{"compound": "Ga4Te2SeS", "system": "free-standing 2D crystal, uniaxial ε = -1% along the shortest lattice translation", "method": "HSE06@PBE", "calculated energy band gap [eV]": 2.21}
{"compound": "CsNaPb2I6", "space_group": "#123", "method": "DFT (PBE)", "calculated energy band gap [eV]": 1.23}
{"compound": "Sn3SiC2", "space_group": "P3m1", "system": "-2.4% biaxial strain in the (0001) plane", "method": "r2SCAN+rVV10", "calculated energy band gap [eV]": 0.00}
{"compound": "alpha-quartz SiO2", "method": "hybrid DFT (HSE06)", "calculated energy band gap [eV]": 7.50, "lab value": "band gap 9.0 eV (quartz, approximate)"}